Formula, Space group, Case, Theory, Remark, Result
La3MgBi5, P63/mcm, r2SCAN structure, PBEsol + Boltzmann transport with a constant mean free path, "the same calculation in r2SCAN missed its lab check; without dispersion, so weakly bound layers or chains may lie too far apart; a component's sign depends on the scattering that is assumed", ordinary weak-field Hall coefficient at 295 K (negative if electron-like) (field along a) -2.85 ×10⁻¹⁰ m³/C; ordinary weak-field Hall coefficient at 295 K (negative if electron-like) (field along c) 14.6 ×10⁻¹⁰ m³/C; ordinary weak-field Hall coefficient at 295 K (negative if electron-like) (averaged over directions) 2.97 ×10⁻¹⁰ m³/C
"methylated amorphous SiO2 (a model of SiOCH), with 2.8 Si-CH3 and 1.4 OH per nm²", -, "(ethylcyclopentadienyl)(pyrrolyl)ruthenium adsorbed on a full inhibitor layer of acetic acid (bound by AcOH + OH* → C2H3O2* + H2O; 0.7 per nm²), 1.45 nm² cell", transition-state theory on r2SCAN+rVV10, not checked against measurements; one patch of a glass that a learned potential made; the slab may have a lower form; with estimated vibrations, Arrhenius activation energy of molecular desorption (250 °C) 0.54 eV; log10 of the prefactor of molecular desorption in s⁻¹ (250 °C) 18.0; log10 of the rate constant of molecular desorption in s⁻¹ (150 °C) 11.5; log10 of the rate constant of molecular desorption in s⁻¹ (250 °C) 12.7
gas-phase dissociation TaPhF4⁻ → TaPhF3⁻ + F, -, -, ωB97M-V//ωB97X-D3(BJ), not checked against measurements, dissociation energy at 0 K 5.91 eV
bare W(110), -, "Mo(CO)6 adsorbed on a full inhibitor layer of 1,3-dimethylimidazol-2-ylidene (bound by IMe → C5H7N2* + ½ H2; 3.4 per nm²), less one molecule per cell,, 1.48 nm² cell", r2SCAN+rVV10, not checked against measurements; the adsorbed molecule has taken so much charge that it has all but reacted, molecular adsorption energy (negative if bound) -4.54 eV
gas-phase dissociation Ti(MeCp)Br3⁻ → TiBr3⁻ + MeCp, -, -, ωB97M-V//ωB97X-D3(BJ), not checked against measurements; far from the other functionals, dissociation energy at 0 K 3.16 eV
adsorption system BH2OC(CF3)(CHC(CF3)(O)) on rhodium (111), -, -, r2SCAN+rVV10//rev-vdW-DF2, "the same calculation in rev-vdW-DF2 missed its lab check on binding energies; a bond is so stretched that an adsorbate may be little more than its pieces; some starts fell apart, so it may be short-lived; the slab's lower magnetic state isn't used", harmonic free energy of adsorption at 10 Pa (200 °C) -1.85 eV; harmonic free energy of adsorption at 10 Pa (300 °C) -1.55 eV; harmonic free energy of adsorption at 10 Pa (400 °C) -1.26 eV
free-standing wurtzite (P6_3mc) ZnO(0001) slab with 2 cation layers, -, "2×2 cell, with 1 × (O²⁻ added on the positive face and O²⁻ taken off on the negative face) per 36 Å² cell, faces named by its polarization as cut", PBEsol on r2SCAN+rVV10 geometries, "not checked against measurements; the film left that phase as it relaxed, and what it became depends on the search; the phase may yet survive in DFT; rough, as the bare film leaves this phase", "energy change from the bare film (per pair of charges put on the faces, negative if favorable) -0.024 eV"
"(Gd + Ta)-doped rutile TiO2 (8-f.u. cell, Ti sites substituted with 1 Gd and 1 Ta)", -, "lowest-energy configuration found, relaxed to zero stress, space group Cm, parent rutile axes with a ≤ b", DFT-PBEsol, not checked against measurements; its symmetry isn't settled; undoped rutile TiO2 comes out much too soft; includes local shifts around the defects, mean polar displacement of Ti along a 0.046 Å; mean polar displacement of Ti along b 0.046 Å; mean polar displacement of Ti along c 0.020 Å
hexagonal La2O3, #164, "lanthanum-site yttrium (YLa), energetically preferred configuration in each charge state", HSEsol, not checked against measurements, transition level above valence band (0/-1) 5.15 eV; pressure coefficient of the transition level's height above the valence band (0/-1) 16 meV/GPa; pressure coefficient of the transition level's depth below the conduction band (0/-1) -15 meV/GPa
cubic cobalt silicide (CoSi2), #225, "randomly located silicon vacancy defects (V_Si), 5.8 defects per 100 lattice sites, i.e. 9% of the Si sublattice", DFT-PBEsol, -, "root-mean-square displacement of the atoms from their lattice sites 0.20 Å; largest principal strain against the perfect crystal at equal volume (in any cell, uncertain by up to 2 points) 0.9 %"
m-HfO2, -, "sulfur-nitrogen pair (SO–NO), charge +1, on the O site with 3 Hf at 2.04 to 2.14 Å, atom: N with 1 S at 1.72 Å and 3 Hf at 2.11 to 2.22 Å, part of the defect", PBEsol ΔSCF on r2SCAN geometries, such values missed their lab check, core-level N 1s binding-energy shift (relative to N on O's site at charge -1) 1.81 eV
"SnO2 (tetragonal, P42/mnm) with 4.17% Hf occupancy of the Sn site (1.1×10²¹ cm⁻³)", -, "periodically repeated neutral dopants, lattice constants fixed at the undoped r2SCAN values, no SOC", LAK on r2SCAN geometries, not checked against measurements, "band velocity relative to the undoped band's (corrected for the array's band folding, conduction band, at the level that one electron per dopant would reach) 0.96; spectral weight kept by the unfolded band (conduction band, at the level that one electron per dopant would reach) 97 %; share of the band on Hf (conduction band, at the level that one electron per dopant would reach) 0.5 %; share of the band on the replaced atom before doping (conduction band, at the level that one electron per dopant would reach) 2.3 %"